Calculated properties

| formula | space group | case | theory | remark | result |
|---|---|---|---|---|---|
| BaNb7O9 | P4/mmm | r2SCAN structure | LAK + Boltzmann transport with a constant relaxation time | the same calculation in r2SCAN missed its lab check on Hall coefficients for a constant mean free path; so anisotropic that a polycrystal's value can lie far from the mean | ordinary weak-field Hall coefficient at 295 K (negative if electron-like) (field along a) -1.48 ×10⁻¹⁰ m³/C; ordinary weak-field Hall coefficient at 295 K (negative if electron-like) (field along c) -2.85 ×10⁻¹⁰ m³/C; ordinary weak-field Hall coefficient at 295 K (negative if electron-like) (averaged over directions) -1.93 ×10⁻¹⁰ m³/C |
| hexagonal LuNiP | P6_3/mmc | structure optimized with r2SCAN | r2SCAN + Boltzmann transport with a constant relaxation time | this method missed its lab check on Hall coefficients for a constant mean free path | ordinary weak-field Hall coefficient at 295 K (negative if electron-like) (field along a) -1.36 ×10⁻¹⁰ m³/C; ordinary weak-field Hall coefficient at 295 K (negative if electron-like) (field along c) 9.15 ×10⁻¹⁰ m³/C; ordinary weak-field Hall coefficient at 295 K (negative if electron-like) (averaged over directions) 2.14 ×10⁻¹⁰ m³/C |
| LaPdSb | P63/mmc | r2SCAN structure | r2SCAN + SOC + Boltzmann transport with a constant mean free path | the same calculation in r2SCAN missed its lab check; without dispersion, so weakly bound layers or chains may lie too far apart; so anisotropic that a polycrystal's value can lie far from the mean | ordinary weak-field Hall coefficient at 295 K (negative if electron-like) (field along a) 24.1 ×10⁻¹⁰ m³/C; ordinary weak-field Hall coefficient at 295 K (negative if electron-like) (field along c) 1.00 ×10⁻¹⁰ m³/C; ordinary weak-field Hall coefficient at 295 K (negative if electron-like) (averaged over directions) 16.4 ×10⁻¹⁰ m³/C |
| orthorhombic Pd3Bi | Pmma | DFT structure at the r2SCAN level, a axis longest and c shortest | r2SCAN + SOC + Boltzmann transport with a constant relaxation time | the same calculation in r2SCAN missed its lab check on Hall coefficients for a constant mean free path; a component's sign depends on the scattering that is assumed | ordinary weak-field Hall coefficient at 295 K (negative if electron-like) (field along a) 1.80 ×10⁻¹⁰ m³/C; ordinary weak-field Hall coefficient at 295 K (negative if electron-like) (field along b) -7.63 ×10⁻¹⁰ m³/C; ordinary weak-field Hall coefficient at 295 K (negative if electron-like) (field along c) -0.113 ×10⁻¹⁰ m³/C; ordinary weak-field Hall coefficient at 295 K (negative if electron-like) (averaged over directions) -1.98 ×10⁻¹⁰ m³/C |
| hexagonal Zr6PtSb2 | P-62m | structure optimized with r2SCAN | r2SCAN + Boltzmann transport with a constant relaxation time | this method missed its lab check on Hall coefficients for a constant mean free path; so anisotropic that a polycrystal's value can lie far from the mean | ordinary weak-field Hall coefficient at 295 K (negative if electron-like) (field along a) -0.394 ×10⁻¹⁰ m³/C; ordinary weak-field Hall coefficient at 295 K (negative if electron-like) (field along c) 19.0 ×10⁻¹⁰ m³/C; ordinary weak-field Hall coefficient at 295 K (negative if electron-like) (averaged over directions) 6.07 ×10⁻¹⁰ m³/C |
| monoclinic Ta2PdSe6 | C2/m | r2SCAN-relaxed structure, b < c < a | r2SCAN + Boltzmann transport with a constant mean free path | this method missed its lab check; without dispersion, so weakly bound layers or chains may lie too far apart; the mean Hall coefficient's sign depends on the scattering that is assumed; the bands' parts of the mean Hall coefficient nearly cancel, so unequal scattering could change even its sign; so anisotropic that a polycrystal's value can lie far from the mean; numerically unsure, as it hardly conducts in one direction | ordinary weak-field Hall coefficient at 295 K (negative if electron-like) (averaged over directions) -5.79 ×10⁻¹⁰ m³/C |
| tetragonal Li2AuSn2 | I4_1/amd | structure optimized with r2SCAN | r2SCAN + SOC + Boltzmann transport with a constant mean free path | the same calculation in r2SCAN missed its lab check | ordinary weak-field Hall coefficient at 295 K (negative if electron-like) (field along a) 6.72 ×10⁻¹⁰ m³/C; ordinary weak-field Hall coefficient at 295 K (negative if electron-like) (field along c) 1.55 ×10⁻¹⁰ m³/C; ordinary weak-field Hall coefficient at 295 K (negative if electron-like) (averaged over directions) 5.00 ×10⁻¹⁰ m³/C |
| CuSe2 | Pa-3 | r2SCAN structure | r2SCAN + Boltzmann transport with a constant relaxation time | this method missed its lab check on Hall coefficients for a constant mean free path | ordinary weak-field Hall coefficient at 295 K (negative if electron-like) 3.44 ×10⁻¹⁰ m³/C |
| hexagonal Ti2GaN | P6_3/mmc | structure optimized with r2SCAN | LAK + Boltzmann transport with a constant mean free path | the same calculation in r2SCAN missed its lab check | ordinary weak-field Hall coefficient at 295 K (negative if electron-like) (field along a) -1.95 ×10⁻¹⁰ m³/C; ordinary weak-field Hall coefficient at 295 K (negative if electron-like) (field along c) -3.48 ×10⁻¹⁰ m³/C; ordinary weak-field Hall coefficient at 295 K (negative if electron-like) (averaged over directions) -2.46 ×10⁻¹⁰ m³/C |
| cubic Li2IrGa | F-43m | structure optimized with r2SCAN | r2SCAN + SOC + Boltzmann transport with a constant relaxation time | the same calculation in r2SCAN missed its lab check on Hall coefficients for a constant mean free path; the mean Hall coefficient's sign depends on the scattering that is assumed | ordinary weak-field Hall coefficient at 295 K (negative if electron-like) 0.122 ×10⁻¹⁰ m³/C |
| SrPdSn3 | I4mm | r2SCAN structure | HSE06 + Boltzmann transport with a constant relaxation time | the same calculation in r2SCAN missed its lab check on Hall coefficients for a constant mean free path; a component's sign depends on the scattering that is assumed | ordinary weak-field Hall coefficient at 295 K (negative if electron-like) (field along a) 3.14 ×10⁻¹⁰ m³/C; ordinary weak-field Hall coefficient at 295 K (negative if electron-like) (field along c) 5.36 ×10⁻¹⁰ m³/C; ordinary weak-field Hall coefficient at 295 K (negative if electron-like) (averaged over directions) 3.88 ×10⁻¹⁰ m³/C |
| orthorhombic LiCaGe2 | Pnma | geometry optimized at the r²SCAN level, axis convention b < a < c | r2SCAN + Boltzmann transport with a constant relaxation time | this method missed its lab check on Hall coefficients for a constant mean free path; so anisotropic that a polycrystal's value can lie far from the mean | ordinary weak-field Hall coefficient at 295 K (negative if electron-like) (field along a) 4.98 ×10⁻¹⁰ m³/C; ordinary weak-field Hall coefficient at 295 K (negative if electron-like) (field along b) 15.2 ×10⁻¹⁰ m³/C; ordinary weak-field Hall coefficient at 295 K (negative if electron-like) (field along c) 5.52 ×10⁻¹⁰ m³/C; ordinary weak-field Hall coefficient at 295 K (negative if electron-like) (averaged over directions) 8.55 ×10⁻¹⁰ m³/C |
| orthorhombic Pd2B | Pnnm | r²SCAN geometry, c < a < b setting | LAK + Boltzmann transport with a constant mean free path | the same calculation in r2SCAN missed its lab check; so anisotropic that a polycrystal's value can lie far from the mean | ordinary weak-field Hall coefficient at 295 K (negative if electron-like) (field along a) 2.31 ×10⁻¹⁰ m³/C; ordinary weak-field Hall coefficient at 295 K (negative if electron-like) (field along b) -0.716 ×10⁻¹⁰ m³/C; ordinary weak-field Hall coefficient at 295 K (negative if electron-like) (field along c) 0.910 ×10⁻¹⁰ m³/C; ordinary weak-field Hall coefficient at 295 K (negative if electron-like) (averaged over directions) 0.833 ×10⁻¹⁰ m³/C |
| YNiIn2 | Cmcm | r2SCAN structure, axes a < c < b | r2SCAN + Boltzmann transport with a constant mean free path | this method missed its lab check | ordinary weak-field Hall coefficient at 295 K (negative if electron-like) (field along a) 2.25 ×10⁻¹⁰ m³/C; ordinary weak-field Hall coefficient at 295 K (negative if electron-like) (field along b) 5.44 ×10⁻¹⁰ m³/C; ordinary weak-field Hall coefficient at 295 K (negative if electron-like) (field along c) 3.09 ×10⁻¹⁰ m³/C; ordinary weak-field Hall coefficient at 295 K (negative if electron-like) (averaged over directions) 3.59 ×10⁻¹⁰ m³/C |
| cubic LiCu2Si | Fm-3m | structure optimized with r2SCAN | PBEsol + Boltzmann transport with a constant relaxation time | the same calculation in r2SCAN missed its lab check on Hall coefficients for a constant mean free path | ordinary weak-field Hall coefficient at 295 K (negative if electron-like) 1.33 ×10⁻¹⁰ m³/C |
| orthorhombic LuRuB2 | Pnma | geometry optimized at the r²SCAN level, axis convention b < a < c | r2SCAN + Boltzmann transport with a constant mean free path | this method missed its lab check | ordinary weak-field Hall coefficient at 295 K (negative if electron-like) (field along a) 3.53 ×10⁻¹⁰ m³/C; ordinary weak-field Hall coefficient at 295 K (negative if electron-like) (field along b) 5.75 ×10⁻¹⁰ m³/C; ordinary weak-field Hall coefficient at 295 K (negative if electron-like) (field along c) 2.67 ×10⁻¹⁰ m³/C; ordinary weak-field Hall coefficient at 295 K (negative if electron-like) (averaged over directions) 3.99 ×10⁻¹⁰ m³/C |
| beta-molybdenum digermanide | I4/mmm | structure optimized with r2SCAN | PBEsol + Boltzmann transport with a constant relaxation time | the same calculation in r2SCAN missed its lab check on Hall coefficients for a constant mean free path; the mean Hall coefficient's sign depends on the scattering that is assumed | ordinary weak-field Hall coefficient at 295 K (negative if electron-like) (field along a) -4.13 ×10⁻¹⁰ m³/C; ordinary weak-field Hall coefficient at 295 K (negative if electron-like) (field along c) 40.6 ×10⁻¹⁰ m³/C; ordinary weak-field Hall coefficient at 295 K (negative if electron-like) (averaged over directions) 10.8 ×10⁻¹⁰ m³/C |
| hexagonal SrCo2Al9 | P6/mmm | structure optimized with r2SCAN | r2SCAN + Boltzmann transport with a constant mean free path | this method missed its lab check | ordinary weak-field Hall coefficient at 295 K (negative if electron-like) (field along a) 12.8 ×10⁻¹⁰ m³/C; ordinary weak-field Hall coefficient at 295 K (negative if electron-like) (field along c) 6.59 ×10⁻¹⁰ m³/C; ordinary weak-field Hall coefficient at 295 K (negative if electron-like) (averaged over directions) 10.7 ×10⁻¹⁰ m³/C |
| D0a TiCu3 | - | crystal structure from r2SCAN, cell edges a, c, b in order of increasing length | r2SCAN + Boltzmann transport with a constant mean free path | this method missed its lab check; the mean Hall coefficient's sign depends on the scattering that is assumed; so anisotropic that a polycrystal's value can lie far from the mean | ordinary weak-field Hall coefficient at 295 K (negative if electron-like) (field along a) -0.113 ×10⁻¹⁰ m³/C; ordinary weak-field Hall coefficient at 295 K (negative if electron-like) (field along b) 0.908 ×10⁻¹⁰ m³/C; ordinary weak-field Hall coefficient at 295 K (negative if electron-like) (field along c) 1.31 ×10⁻¹⁰ m³/C; ordinary weak-field Hall coefficient at 295 K (negative if electron-like) (averaged over directions) 0.703 ×10⁻¹⁰ m³/C |
| tetragonal TlCu4S3 | P4/mmm | structure optimized with r2SCAN | r2SCAN + Boltzmann transport with a constant mean free path | this method missed its lab check; so anisotropic that a polycrystal's value can lie far from the mean | ordinary weak-field Hall coefficient at 295 K (negative if electron-like) (field along a) 6.15 ×10⁻¹⁰ m³/C; ordinary weak-field Hall coefficient at 295 K (negative if electron-like) (field along c) 7.62 ×10⁻¹⁰ m³/C; ordinary weak-field Hall coefficient at 295 K (negative if electron-like) (averaged over directions) 6.64 ×10⁻¹⁰ m³/C |
| HfAu3 | Pmmn | r2SCAN structure, axes a < c < b | r2SCAN + Boltzmann transport with a constant relaxation time | this method missed its lab check on Hall coefficients for a constant mean free path; a component's sign depends on the scattering that is assumed; so anisotropic that a polycrystal's value can lie far from the mean | ordinary weak-field Hall coefficient at 295 K (negative if electron-like) (field along a) -3.77 ×10⁻¹⁰ m³/C; ordinary weak-field Hall coefficient at 295 K (negative if electron-like) (field along b) -1.24 ×10⁻¹⁰ m³/C; ordinary weak-field Hall coefficient at 295 K (negative if electron-like) (field along c) -1.31 ×10⁻¹⁰ m³/C; ordinary weak-field Hall coefficient at 295 K (negative if electron-like) (averaged over directions) -2.11 ×10⁻¹⁰ m³/C |
| orthorhombic yttrium tritelluride | Cmcm | crystal structure from r2SCAN, cell edges a, c, b in order of increasing length | HSE06 + Boltzmann transport with a constant mean free path | the same calculation in r2SCAN missed its lab check; without dispersion, so weakly bound layers or chains may lie too far apart; so anisotropic that a polycrystal's value can lie far from the mean; numerically unsure, as it hardly conducts in one direction | ordinary weak-field Hall coefficient at 295 K (negative if electron-like) (field along a) -2.97 ×10⁻¹⁰ m³/C; ordinary weak-field Hall coefficient at 295 K (negative if electron-like) (field along b) 0.019 ×10⁻¹⁰ m³/C; ordinary weak-field Hall coefficient at 295 K (negative if electron-like) (field along c) -7.03 ×10⁻¹⁰ m³/C; ordinary weak-field Hall coefficient at 295 K (negative if electron-like) (averaged over directions) -3.33 ×10⁻¹⁰ m³/C |
| tetragonal SrRu2As2 | I4/mmm | structure optimized with r2SCAN | r2SCAN + Boltzmann transport with a constant mean free path | this method missed its lab check; the mean Hall coefficient's sign depends on the scattering that is assumed; the bands' parts of the mean Hall coefficient nearly cancel, so unequal scattering could change even its sign | ordinary weak-field Hall coefficient at 295 K (negative if electron-like) (field along a) 4.80 ×10⁻¹⁰ m³/C; ordinary weak-field Hall coefficient at 295 K (negative if electron-like) (field along c) -6.14 ×10⁻¹⁰ m³/C; ordinary weak-field Hall coefficient at 295 K (negative if electron-like) (averaged over directions) 1.16 ×10⁻¹⁰ m³/C |
| CrB-type strontium monosilicide | - | r²SCAN geometry, c < a < b setting | r2SCAN + SOC + Boltzmann transport with a constant relaxation time | the same calculation in r2SCAN missed its lab check on Hall coefficients for a constant mean free path; the mean Hall coefficient's sign depends on the scattering that is assumed; so anisotropic that a polycrystal's value can lie far from the mean | ordinary weak-field Hall coefficient at 295 K (negative if electron-like) (field along a) -12.5 ×10⁻¹⁰ m³/C; ordinary weak-field Hall coefficient at 295 K (negative if electron-like) (field along b) 32.8 ×10⁻¹⁰ m³/C; ordinary weak-field Hall coefficient at 295 K (negative if electron-like) (field along c) 7.08 ×10⁻¹⁰ m³/C; ordinary weak-field Hall coefficient at 295 K (negative if electron-like) (averaged over directions) 9.13 ×10⁻¹⁰ m³/C |
| orthorhombic TaRhP | Pnma | geometry optimized at the r²SCAN level, axis convention b < a < c | r2SCAN + SOC + Boltzmann transport with a constant relaxation time | the same calculation in r2SCAN missed its lab check on Hall coefficients for a constant mean free path | ordinary weak-field Hall coefficient at 295 K (negative if electron-like) (field along a) -0.054 ×10⁻¹⁰ m³/C; ordinary weak-field Hall coefficient at 295 K (negative if electron-like) (field along b) -3.70 ×10⁻¹⁰ m³/C; ordinary weak-field Hall coefficient at 295 K (negative if electron-like) (field along c) -0.368 ×10⁻¹⁰ m³/C; ordinary weak-field Hall coefficient at 295 K (negative if electron-like) (averaged over directions) -1.37 ×10⁻¹⁰ m³/C |
| cubic Li2AuSn | F-43m | structure optimized with r2SCAN | r2SCAN + Boltzmann transport with a constant relaxation time | this method missed its lab check on Hall coefficients for a constant mean free path | ordinary weak-field Hall coefficient at 295 K (negative if electron-like) 2.22 ×10⁻¹⁰ m³/C |
| orthorhombic La2Zn5Sn | Cmcm | crystal structure from r2SCAN, cell edges a, c, b in order of increasing length | PBEsol + Boltzmann transport with a constant relaxation time | the same calculation in r2SCAN missed its lab check on Hall coefficients for a constant mean free path; the mean Hall coefficient's sign depends on the scattering that is assumed; so anisotropic that a polycrystal's value can lie far from the mean | ordinary weak-field Hall coefficient at 295 K (negative if electron-like) (field along a) -3.18 ×10⁻¹⁰ m³/C; ordinary weak-field Hall coefficient at 295 K (negative if electron-like) (field along b) -0.245 ×10⁻¹⁰ m³/C; ordinary weak-field Hall coefficient at 295 K (negative if electron-like) (field along c) 6.59 ×10⁻¹⁰ m³/C; ordinary weak-field Hall coefficient at 295 K (negative if electron-like) (averaged over directions) 1.05 ×10⁻¹⁰ m³/C |
| tetragonal Hf2Ag | I4/mmm | structure optimized with r2SCAN | r2SCAN + Boltzmann transport with a constant mean free path | this method missed its lab check | ordinary weak-field Hall coefficient at 295 K (negative if electron-like) (field along a) 5.53 ×10⁻¹⁰ m³/C; ordinary weak-field Hall coefficient at 295 K (negative if electron-like) (field along c) 2.85 ×10⁻¹⁰ m³/C; ordinary weak-field Hall coefficient at 295 K (negative if electron-like) (averaged over directions) 4.64 ×10⁻¹⁰ m³/C |
| tetragonal Lu2Au2In | P4/mbm | structure optimized with r2SCAN | PBEsol + Boltzmann transport with a constant relaxation time | the same calculation in r2SCAN missed its lab check on Hall coefficients for a constant mean free path; so anisotropic that a polycrystal's value can lie far from the mean | ordinary weak-field Hall coefficient at 295 K (negative if electron-like) (field along a) 1.15 ×10⁻¹⁰ m³/C; ordinary weak-field Hall coefficient at 295 K (negative if electron-like) (field along c) -0.608 ×10⁻¹⁰ m³/C; ordinary weak-field Hall coefficient at 295 K (negative if electron-like) (averaged over directions) 0.565 ×10⁻¹⁰ m³/C |
| filled skutterudite LaOs4Sb12 | - | structure optimized with r2SCAN | HSE06 + Boltzmann transport with a constant mean free path | the same calculation in r2SCAN missed its lab check | ordinary weak-field Hall coefficient at 295 K (negative if electron-like) 21.3 ×10⁻¹⁰ m³/C |
| BaZnGe | P63/mmc | r2SCAN structure | r2SCAN + Boltzmann transport with a constant mean free path | this method missed its lab check; the mean Hall coefficient's sign depends on the scattering that is assumed; the bands' parts of the mean Hall coefficient nearly cancel, so unequal scattering could change even its sign; so anisotropic that a polycrystal's value can lie far from the mean | ordinary weak-field Hall coefficient at 295 K (negative if electron-like) (field along a) -29.5 ×10⁻¹⁰ m³/C; ordinary weak-field Hall coefficient at 295 K (negative if electron-like) (field along c) 12.4 ×10⁻¹⁰ m³/C; ordinary weak-field Hall coefficient at 295 K (negative if electron-like) (averaged over directions) -15.5 ×10⁻¹⁰ m³/C |
| hexagonal LaNiSb | P6_3/mmc | structure optimized with r2SCAN | HSE06 + Boltzmann transport with a constant relaxation time | the same calculation in r2SCAN missed its lab check on Hall coefficients for a constant mean free path; the mean Hall coefficient's sign depends on the scattering that is assumed; so anisotropic that a polycrystal's value can lie far from the mean | ordinary weak-field Hall coefficient at 295 K (negative if electron-like) (field along a) 24.8 ×10⁻¹⁰ m³/C; ordinary weak-field Hall coefficient at 295 K (negative if electron-like) (field along c) 29.9 ×10⁻¹⁰ m³/C; ordinary weak-field Hall coefficient at 295 K (negative if electron-like) (averaged over directions) 26.5 ×10⁻¹⁰ m³/C |